Simulation summary

[PET-MAD-S 1.6 (machine-learned potential)] InAl4P3As2 (space group I-4m2) (remark: without LO-TO splitting): top zone-centre optical mode = 456 cm-1
[MACE-MPA-0 (machine-learned potential)] AuGa (space group P63/mmc) (remark: without LO-TO splitting): top zone-centre optical mode = 140 cm-1
[r2SCAN meta-GGA] Ga6N5As (space group P31m) (remark: without LO-TO splitting): top zone-centre optical mode = 656 cm-1
[PET-OMat-S (machine-learned potential)] ordered AlP0.5As0.5 (space group R-3m), +0.8% biaxial strain in the (0001) plane (remark: without LO-TO splitting): top zone-centre optical mode = 327 cm-1
[r2SCAN meta-GGA] ZrRhPdAu (space group Pmmm), +0.8% uniaxial strain along [010] (remark: without LO-TO splitting): top zone-centre optical mode = 193 cm-1
[GGA-PBEsol] B3P2Sb (space group P3m1), +1% biaxial strain in the (0001) plane (remark: without LO-TO splitting): top zone-centre optical mode = 785 cm-1
[DFT-LDA] chromium hexafluoride (space group R-3), at 2 GPa (remark: without LO-TO splitting): top zone-centre optical mode = 715 cm-1
[GGA-PBEsol] IrCu (space group R-3m) (remark: without LO-TO splitting): top zone-centre optical mode = 267 cm-1
[GGA-PBEsol] cadmium indate (space group P-42m) (remark: without LO-TO splitting): top zone-centre optical mode = 591 cm-1
[GGA-PBEsol] Cs3RbAu2AsP (space group Pm) (remark: without LO-TO splitting): top zone-centre optical mode = 295 cm-1
[GGA-PBEsol] Mo2Ag2Cu (space group I4mm) (remark: without LO-TO splitting): top zone-centre optical mode = 228 cm-1
[GGA-PBEsol] BaCu2In (space group R-3m) (remark: without LO-TO splitting): top zone-centre optical mode = 200 cm-1